Computed values

Calculations on the (100) surface of Cd2UO5 in C2/c (ending in O over Cd) with r2SCAN yield a height of occupied surface states above the valence-band maximum (VBM) of 0.20 eV and a mean in-plane tensile surface stress of -0.6 N/m.
Calculations on a zinc-on-selenium antisite defect in wurtzite ZnSe with r2SCAN with HSE06 band edges yield a no-phonon line energy for hole trapping by the defect in charge state +1 of 1.25 eV, a structural relaxation energy after a defect of charge +1 captures a hole of 0.52 eV, an avg. phonon energy (h⁺ capture at q = +1) of 17 meV, a lower bound on the HR factor for hole capture at charge +1 of 30.4, a classical nonradiative hole-trapping barrier (defect charge +1 before capture) of 0.26 eV and a luminescence band maximum for radiative capture of a hole by the defect with charge +1 of 0.73 eV.
Calculations on a titanium-for-magnesium substitution neighboring the oxygen vacancy in magnesium oxide (MgO) with r2SCAN (remark: Ti_Mg–v_O(+4) may not be converged) yield a transition level (+4/+3) above E$_{v}$ of 0.75 eV.
Calculations on the (101) surface plane of tetragonal barium scandium bismuth sulfide (Ba$_{2}$Sc$_{2}$Bi$_{2}$S) in I4/mmm (terminated by a half layer of ScS, with Ba beneath) with r2SCAN+rVV10 yield a γ$_{surf}$ of 0.75 J m-2.
With HSE06, we obtain for the (10-14) surface plane of rhombohedral LaCrO$_{3}$ (O-terminated, with LaCrO beneath, from the bulk band edges) a VBM depth below vacuum of 6.33 eV.
With r2SCAN+rVV10 with HSE06 band edges, we obtain for a magnesium-for-indium substitution in orthorhombic strontium indium selenide (SrIn$_{2}$Se$_{4}$) in Fddd (32h position, fractional coordinates 0.09, 0.0, 0.95) (remark: further charges may be stable) a zero-phonon energy for electron capture at a centre of charge 0 of 2.04 eV, a Franck–Condon relaxation energy on electron trapping by the 0 charge state of 0.41 eV, a mean phonon energy E$_{ph}$ for capture of an electron by the 0 charge state of 21 meV, a lower bound on the Huang–Rhys factor S for electron capture in charge state 0 of 19.9, a classical electron capture barrier for charge state 0 of 1.64 eV and a PL peak position for radiative electron capture by the 0 charge state of 1.63 eV.
Calculations on the (11-1) surface plane of monoclinic Zn$_{2}$Si$_{2}$SbAs$_{3}$ in C2 (ZnSiSbAs-terminated, with ZnAs beneath, from the bulk band edges) with HSE06 yield a conduction band minimum below the vacuum level of 3.81 eV.
Calculations on a random alloy of Sr2Mo0.25Fe0.75O4 in Immm with r2SCAN+U yield an average Mo–O nearest-neighbor distance of 1.91 Å and an average Fe–O nearest-neighbor distance of 1.99 Å.
Calculations on a tin-for-indium substitution in indium phosphide (InP) with HSE06 yield a total magnetic moment in charge state +1 of 0 Bohr magnetons.
With r2SCAN with HSE06 band edges, we obtain for a magnesium-for-lithium substitution in monoclinic rubidium lithium molybdenum oxide (RbLiMoO$_{4}$) in Cc (remark: further charges may be stable) a PL FWHM (300 K, hole capture, initial charge 0) of 0.52 eV.
Calculations on a random alloy of LaIn0.25Sc0.75O3 in Pnma with r2SCAN yield an alloy mixing energy E$_{mix}$ of 0.9 meV/atom, a regular-solution coefficient of the mixing energy of 0.023 eV per shared site, a ρ of 6.13 g/cc and an excess volume relative to Vegard's law of 0.0 %.
Calculations on the silicon vacancy in clinoenstatite (MgSiO$_{3}$) (4e site (0.46, 0.16, 0.25)) with r2SCAN with HSE06 band edges (remark: further charges may be stable) yield an unpaired electron count at charge +2 of 0.00, an unpaired electron count at charge +1 of 1, an unpaired electron count at charge 0 of 0.00, an unpaired electron count at charge -3 of 1 and an unpaired electron count at charge -4 of 0.00.